First-principles data

Calculations on the aqueous cleavage of the Si-C bond of Si(OH)₃-CH₂F (a cluster model of a low-k film, as made or after a plasma) by HF₂⁻ (associative pathway, 3 additional explicit waters, etchant concentration 1 mol/L) with ωB97M-V/SMD//B3LYP-D4 (remark: this method missed its lab check) yield a reactant-complex free energy at 25 °C, referenced to the free reactants of 7.9 kJ mol⁻¹, a G_rel of the Si–F bond-forming, H-transfer transition state TS1 (25 °C, zero at separated reactants) of 35.6 kJ mol⁻¹, a Gibbs energy of the addition intermediate at 25 °C measured from the isolated reactants of 27.6 kJ mol⁻¹, a Gibbs free energy change ΔG on going from the separated reactants to the second TS (Si–C scission and hydrogen transfer) at 25 °C of 127.9 kJ mol⁻¹ and a Gibbs free energy of the product complex relative to the separated reactants at 25 °C of -111.4 kJ mol⁻¹. Calculations on a defect pair of a gallium vacancy defect and manganese at the gallium position (VGa–MnGa) in wurtzite gallium nitride in P6₃mc (net charge -2, electron spin 3/2, roughly Cs local symmetry) with DFT-HSE06 (remark: may be spin-contaminated) yield an integrated spin density summed over all Ga sites of 0.10 electrons, an integrated spin density summed over all Mn sites of 3.22 electrons and an integrated spin density summed over all N sites of -0.32 electrons. Calculations on silicon dangling bond with two Si neighbors and one O neighbor, near the interface between Si(001) and SiO₂ (1.2 Å into the Si from interface 1, total charge +1, reaction: Si-H + H in a bond of the channel → bare Si + H2) with DFT-r2SCAN (remark: one path at one site in one model; the same calculation in HSE06 missed its lab check) yield an energy at the top of the reaction barrier, taking an isolated uncharged dangling bond plus free H₂ plus a hole at the silicon valence-band top as zero of 0.66 eV and an EFS relative to isolated DB⁰ + H₂(g) + h⁺ at the Si VBM of -0.05 eV. Calculations on the reaction Rh(CH2CHCHCH2)(Cp)* + O* → Rh(Cp)* + CH2CHCHCH2O* on Rh(211) precovered with 7.9 O per nm² (1.78 nm² of surface per periodic cell) with harmonic transition-state theory on RPBE//rev-vdW-DF2 (remark: the layer rearranges into a higher form than its reference, and a lower one may exist; may be too fast, as any rise to the separated fragments isn't counted) yield a log10 k_fwd (s⁻¹ per site, unit coverages) at 200 °C of -4.7, a log10 k_fwd (s⁻¹ per site, unit coverages) at 300 °C of -1.3 and a log10 k_fwd (s⁻¹ per site, unit coverages) at 400 °C of 1.0.